Computed values

orthorhombic Cu1 La1 S3 Sr1 (Cmcm) by HSE -> energy at which optical absorption first reaches 10 per micrometre 3.826 eV, reflectance R at λ = 589 nm 18.76 %, real refractive index (589 nm) 2.528, optical constant k at λ = 589 nm 0.000, real refractive index (193 nm) 2.549, optical constant k at λ = 193 nm 1.075
tetragonal Bi2 In1 Y1 (110) surface (P4/mmm), film thickness 5.9 Å by DFT-LDA -> work function Φ 4.21 eV
hexagonal Ge2 Pd3 Si1 Ti3 (10-10) surface (P-62m), film thickness 17.0 Å by HSEsol -> average DOS within approximately ±0.2 eV of the Fermi level 0.365 states/eV per atom
SnPtS3Te (P3m1), Br substituting for S (site 2 of 3), 1 in 12 by vdW-DF-C09 -> average DOS within approximately ±0.4 eV of the Fermi level 0.434 states/eV per atom
orthorhombic Ge1 Hf1 Pt1 (Pnma) by GGA-PBEsol -> E_form -0.96 eV atom⁻¹
hexagonal Ba1 Mg6 Zn4 (P-6m2), neutral Mg vacancy defect (Vac_Mg) (11-fold site), relative to the pure elements, supercell of 33 atoms by HSE (remark: doubtful: it includes the strain energy of another functional's geometry) -> defect formation energy 1.27 eV
rhombohedral In4 Mg1 Ni2 (10-11) surface (R-3m), film thickness 11.1 Å by r²SCAN -> surface energy per unit area 0.90 J/m2
orthorhombic Hg1 Se1 Te1 Zn1 (Pmn2₁) by r²SCAN -> cell length a 4.295 Å, unit-cell parameter b 8.748 Å, lattice parameter c 6.075 Å, density ρ 6.875 g/cm3, average nearest-neighbor distance ⟨dNN⟩ 2.569 Å, min. internuclear distance 2.473 Å
rhombohedral C1 Cs1 O3 (11-20) surface (R-3c), film thickness 8.9 Å by r2SCAN+D3(BJ) -> work function Φ 6.36 eV
tetragonal Cd1 Hg5 Mg2 S8 (I-42m) by HSE -> density ρ 5.878 g/cm3, average nearest-neighbor distance ⟨dNN⟩ 2.520 Å, cell length a 5.873 Å, lattice parameter c 23.27 Å, average distance from Cd to its 4 nearest neighbors 2.549 Å, average distance from Hg to its 4 nearest neighbors 2.564 Å
cubic Au1 Si1 V6 (Pm-3) by GGA-PBEsol -> average DOS within approximately ±0.4 eV of the Fermi level 1.303 states/eV per atom, spin polarization around the Fermi energy -1.33 %, maximum local spin moment 0.147 μB
orthorhombic NiGe (Pnma) by vdW-DF-cx -> average DOS within approximately ±0.4 eV of the Fermi level 0.328 states/eV per atom
tetragonal Ir1 Rh8 (I4/mmm) by GGA-PBEsol -> computed energy band gap 0.00 eV
orthorhombic Ca1 Cu2 Mg5 (010) surface (Immm), film thickness 12.3 Å by GGA-PBEsol -> surface energy per unit area 0.83 J/m2
rhombohedral Ga1 Te1 (R-3m), freestanding sheet, 3 ML by DFT-LDA -> EA 4.39 eV
monoclinic In2 Ti5 (C2/m), Cd-on-In substitution (Cd_In), substitution level 1/8 by HSE -> substitutional energy 0.80 eV
CdGeP₂ chalcopyrite by DSH -> computed maximum gap around the Fermi energy 1.692 eV, computed gap between the highest occupied and lowest unoccupied levels 1.692 eV [observed: band gap 1.8 eV (0 K)]
MgAgCl3 (P-31m), (10-10) surface, 5.7 Å film by N12 (remark: doubtful: it includes the strain energy of another functional's geometry) -> surface energy per unit area 0.17 J/m2
CuIn2S2Se2 (C2), neutral S vacancy, 35-atom cell, from the pure elements by HSE (remark: doubtful: it includes the strain energy of another functional's geometry) -> defect formation energy 0.02 eV
Fe2Pt2Cu5Ni (Pm) by MACE-MPA-0 (machine-learned potential) -> shear sound speed (polycrystalline) 2.324 km/s, Debye characteristic temperature from elastic data 330.1 K
orthorhombic Mo2 Nb3 Ru1 (Cmmm) by GAM -> average DOS within approximately ±0.4 eV of the Fermi level 0.584 states/eV per atom
monoclinic Hf3 Ni1 Si3 (C2/m), Zn-on-Ni substitution (Zn_Ni), substitution level 1/6 by HSEsol (remark: doubtful: the average over energy may be far from the value at the Fermi level itself, and can even change the other way) -> average DOS within approximately ±0.4 eV of the Fermi level 0.317 states/eV per atom
orthorhombic O5 Sr2 Zn3 (Immm), neutral O vacancy defect (Vac_O) (site 2 of 3), relative to the pure elements, supercell of 50 atoms by r2SCAN+D3(BJ)-ATM -> defect formation energy 4.58 eV
rhombohedral Ga1 In3 Mg2 O8 (R-3m), neutral antisite Ga on the In sublattice (Ga_In), relative to the pure elements, supercell of 56 atoms by HSE (remark: doubtful: it includes the strain energy of another functional's geometry) -> defect formation energy -0.89 eV
trigonal Hg1 S3 Zn2 (11-20) surface (P3m1), film thickness 5.8 Å by HSE -> computed energy band gap 2.76 eV
monoclinic Al3 Ir2 La2 (C2/m) by PET-OMAD-S (machine-learned potential) -> incompressibility 100 GPa
orthorhombic Au1 Cs1 P1 Rb1 (010) surface (Ama2), film thickness 19.0 Å by HSE (remark: doubtful: the gap is so narrow that the bands may be crossed or inverted) -> computed energy band gap 0.11 eV
monoclinic C1 Ge5 Si2 (Pm), neutral C vacancy defect (Vac_C), 32-site supercell by r²SCAN -> average DOS within approximately ±0.4 eV of the Fermi level 0.174 states/eV per atom
Cu7GaAl4 (P-1), neutral Cu vacancy (next to 5 Al, 6 Cu and 1 Ga), 24-atom cell by r²SCAN -> average DOS within approximately ±0.4 eV of the Fermi level 0.223 states/eV per atom
Sr2PtNiO6 (R-3) by HSE (remark: doubtful: it includes the strain energy of another functional's geometry) -> E_form -1.47 eV atom⁻¹
PtGeTe (P213), (001) surface, 12.5 Å film by HSE -> EA 4.74 eV
BaSr, (10-10) film, about 11 Å thick, with Cs for the outermost Ba by HSEsol -> work function Φ 2.19 eV